First-principles data

Formula  System  Method  Minimum Ag–O interatomic distance in charge state +1 [Å]  Δr(Ag) from the lattice site, q = +1 [Å]
monoclinic HfO2  silver atom occupying a hafnium lattice site (Ag(Hf))  DFT-r2SCAN  1.98  0.63